Computed values

## SrSn2Se3, (010) film, about 11 Å thick (on the ordered crystal's own axes), with Te for the outermost Se
mTASK results
ionization potential (IP): 4.40 eV

## LiSrMgSiN3 (space group C2/m, No. 12)
HSE06 results
electron effective mass m*: 0.40 m_e

## YScCu2Te4 (space group P2/m, No. 10), point defect Cd_{Y}, 1 out of 4
r²SCAN results
a: 6.874 angstrom
lattice parameter b: 4.236 angstrom
lattice parameter c: 7.491 angstrom
average nearest-neighbor distance at the 6-coordinate dopant site: 3.030 angstrom
change in cell volume per atom: -0.329 %

## (10-11)-oriented KCaBr3 surface (space group R-3, No. 148), d_slab = 12.5 Å
LDA results
remark: doubtful: it includes the strain energy of another functional's geometry
surface energy σ: 0.28 J m⁻²

## cubic KTaO3, point defect Sr_{K}, doped with 7.14% strontium
r²SCAN results
a: 3.993 angstrom
average nearest-neighbor distance at the 12-coordinate dopant site: 2.773 angstrom
change in cell volume per atom: 0.176 %

## Ba2Mg6In (space group C2/m)
PET-OMat-S (machine-learned potential) results
volume: 30.4 Å³/atom

## (11-20)-oriented CaCu2Al surface (space group R3m, No. 160), d_slab = 6.3 Å
HSE12s results
near-Fermi-level density of states (DOS, window half-width ≈ 0.2 eV): 0.393 states/eV per atom

## CsPbTlCl6 (space group P312), (11-20) surface, 3.6 Å film
PBEsol results
ionization potential (IP): 6.73 eV

## (11-20)-oriented ZnMoF6 surface (space group R-3, No. 148), d_slab = 7.8 Å
HSE06 results
largest single-site spin moment (m_max): 1.532 μB

## (11-20)-oriented In4PAs3 surface (space group R-3m, No. 166), d_slab = 5.9 Å
HSE06 results
calculated energy gap: 0.00 eV

## stannite-type Cu2HgGeS4, point defect O_{S}, 1 out of 16
revPBE0 results
calculated largest energy gap near the Fermi level: 1.575 eV
calculated ε(lowest unoccupied) − ε(highest occupied): 1.575 eV
experiment: undoped Cu2HgGeS4 (high-temperature orthorhombic, Pmn21): band gap 1.6 eV

## RuCoCu2 (space group P4/mmm), Ag substituting for Ru, 1 in 9
HSE06 results
near-Fermi-level density of states (DOS, window half-width ≈ 0.4 eV): 0.439 states/eV per atom
spin polarisation in the vicinity of the Fermi level: -18.41 %
largest single-site spin moment (m_max): 2.262 μB

## MgCu2SnSe4 (space group P-42m, No. 111)
HISS results
remark: doubtful: the average over energy may be far from the value at the Fermi level itself, and can even change the other way
near-Fermi-level density of states (DOS, window half-width ≈ 0.4 eV): 0.002 states/eV per atom

## GaS (space group C2/m, No. 12), two-dimensional (2D) nanosheet, thickness 1 layer
r²SCAN+D3(BJ) results
EA: 3.33 eV

## Mg2RhAu4 (space group I4/mmm), neutral Rh-on-Au antisite, 28-atom cell
SCAN+rVV10 results
near-Fermi-level density of states (DOS, window half-width ≈ 0.4 eV): 0.487 states/eV per atom

## C15 ScNi2, point defect Y_{Sc}, 1 out of 8
r²SCAN results
a: 6.890 angstrom
average nearest-neighbor distance at the 16-coordinate dopant site: 2.927 angstrom
change in cell volume per atom: 1.572 %